Calculated properties

## InGaZnO$_{4}$ with an amorphous structure, O atom (neighbours Ga at 1.87 Å (which has 4 O), Zn at 1.95 Å (4 O), Zn at 2.24 Å (5 O), In at 2.26 Å (6 O); 2.58 Å from the defect) at an O vacancy (charge +2; the missing O was bonded to 1 In, 1 Ga and 2 Zn; nearest metals Zn at 2.2 Å, Zn at 2.4 Å, Ga at 2.5 Å, In at 2.6 Å and Ga at 3.5 Å), convolved with a 1 eV broadening function, energies calibrated on the observed peak of ZnO
r2SCAN with a full core hole results
remark: not checked against measurements; a learned potential made the glass
peak cross-section of the O K-edge absorption (1st of 2 peaks): 1.45 Mb
peak cross-section of the O K-edge absorption (2nd of 2 peaks): 0.45 Mb

## cleavage of CH$_{3}$OH* into CH$_{2}$OH* + H* on a D0₂₃ ZrAl$_{3}$(110) slab terminated by Al
harmonic transition-state theory on RPBE//rev-vdW-DF2 results
log10 of the forward rate constant in s⁻¹ (200 °C): -4.3
log10 of the forward rate constant in s⁻¹ (300 °C): -1.4
log10 of the forward rate constant in s⁻¹ (400 °C): 0.6
log10 of the backward rate constant in s⁻¹ (300 °C, per site at unit coverages): -1.5
log10 of the reaction probability per collision from the gas (300 °C): -15.0

## SiCl3N(CH3)2 adsorbed on Si/Ti-terminated Ti5Si3(0001)
detailed balance with unit sticking on optB88-vdW//rev-vdW-DF2 results
remark: the same calculation in rev-vdW-DF2 missed its lab check on binding energies; the program warned about an electronic state; some starts fell apart, so it may be short-lived
log10 of the desorption rate constant in s⁻¹ (200 °C): 7.1
log10 of the desorption rate constant in s⁻¹ (300 °C): 9.1
log10 of the desorption rate constant in s⁻¹ (400 °C): 10.4

## gallium nitride (GaN), Mg–Li complex (MgGa–LiGa), most stable configuration of each charge state
DD-r2SCAN results
remark: the pair may not be bound; not checked against measurements
transition level above valence band (-2/-3): 2.29 eV
pressure coefficient of the transition level's height above the valence band (-2/-3): 2 meV/GPa
pressure coefficient of the transition level's depth below the conduction band (-2/-3): 35 meV/GPa

## amorphous In-Ga oxide (In:Ga = 1:1), O atom (bonded to 1 In and 2 Ga; to 2 In and 2 Ga without the defect; 3.06 Å from the defect) at interstitial H (charge +1; as a hydroxyl; nearest metals In at 2.5 Å, Ga at 2.7 Å, In at 2.7 Å, In at 2.8 Å and Ga at 2.9 Å)
HSE06 on r2SCAN geometries results
remark: such values missed their lab check; a learned potential made the glass
quadrupole coupling C_Q of ¹⁷O: 3.52 MHz

## gaseous Mn(tmeda)(C4H14NSi2)2 (C4H14NSi2 has SMILES C[SiH](C)[N-][SiH](C)C), from the P21/c crystal, 4 f.u. per primitive cell
r2SCAN on an unrelaxed geometry taken from a crystal results
energy of the S = 3/2 state relative to the S = 5/2 state: 170 kJ/mol
energy of the S = 1/2 state relative to the S = 5/2 state: 229 kJ/mol

## hydroxylated hexagonal La$_{2}$O$_{3}$(0001) (10.0 OH/nm²), Cl atom (in AlClHO; bonded to Al; accepting an H bond from O) of the adsorbed product of the step O-AlMeCl* + H2O → O-AlCl(OH)* + CH4 (earlier: AlMe2Cl monomer binds at O-H and loses Me as CH4), areal coverage of 0.83 per square nanometer
r2SCAN ΔSCF on r2SCAN+rVV10 geometries results
remark: not checked against measurements; one of several forms of this termination; the surface is metastable, as it has a lower form; the product may have lower forms; a little less sure, as it converged slowly
core-level Cl 2p3/2 binding-energy shift (relative to Cl bonded to Al in gaseous AlMe2Cl): -2.37 eV
final-state (screening) part of the Cl 2p3/2 shift (relative to Cl bonded to Al in gaseous AlMe2Cl): -1.08 eV

## (101)-oriented α-cristobalite SiO$_{2}$ with surface concentrations of 2.4 × 10¹⁴ OSi(CH3)3/cm² and 2.4 × 10¹⁴ OH/cm², surface O atom (bonded to H and Si, and to Al of the adsorbate; 3.4 Å below the adsorbate-free surface's top heavy atom) beside intact adsorbed AlHMe2, areal coverage of 0.61 per square nanometer
r2SCAN ΔSCF on r2SCAN+rVV10 geometries results
remark: its lab check passed, but had no case like this; one of several forms of this termination
core-level O 1s binding energy (from the vacuum level of the adsorbate-free surface, calibrated to one measured line): 539.01 eV
core-level O 1s binding-energy shift (relative to the substrate's own line): 1.75 eV
initial-state part of the O 1s shift (relative to the substrate's own line): 1.52 eV
final-state (screening) part of the O 1s shift (relative to the substrate's own line): 0.23 eV

## bare tetragonal W2N(001), of the β-Mo2N type, etch step HCl(g) → Cl (on 1 W) + H (on 1 W) (HCl splitting its H-Cl bond, starting over W and N), 1.46 nm² cell
r2SCAN+rVV10 results
remark: the surface is metastable, as it has a lower form
zero-point correction to the reaction energy (from the separated reactants to the product): 0.06 eV

## acid hydrolysis by H$_{3}$O⁺ of the Si–H bond of the silicon model cluster SiH$_{2}$(SiH$_{3}$)–H in water, 1 M etchant, +3 explicit H2O, direct reaction, no adduct formed
ωB97M-V/SMD//B3LYP-D4 results
remark: this method missed its lab check; probably too high, as the hydronium must stay beside the bond
Gibbs energy barrier at 25 °C (largest rise from the reactants or any minimum reached first): 134.0 kJ/mol
log10 of the Eyring rate per bond in s⁻¹ (25 °C, 1 mol/L of etchant): -10.7
log10 of the second-order Eyring rate constant per bond in L mol⁻¹ s⁻¹ (25 °C, dilute limit): -10.7

## cubic yttrium oxide (Ia-3), N–Al complex (NO–AlY), charge -1, C1 symmetry, further mode above the host's phonon bands: the only one, largest on an O with 3 Y as neighbours
DFT-r2SCAN results
harmonic wavenumber: 637 cm-1

## lone Ru adatom on an octahedrally coordinated (1T) PtSe$_{2}$ monolayer
transition-state theory on HSE06//r2SCAN+rVV10 results
remark: the same calculation in r2SCAN+rVV10 missed its lab check on barriers; may depend on the cell and k-mesh; the prefactor is assumed, and may be tenfold off
rate per path of hopping in the easiest direction (25 °C): 1.0 s⁻¹
rate per path of hopping in the easiest direction (100 °C): 480 s⁻¹
rate per path of hopping in the easiest direction (250 °C): 570000 s⁻¹
rate per path of hopping in the easiest direction (400 °C): 3.1e+07 s⁻¹